Crystal & Symmetry & Case & Functional & εzz (z normal to the (110) plane) [%] \\
\hline
α-MoSi₂ & #139 & (110) biaxial strain, ε = -1.5% & GGA-PBE & 0.529 \\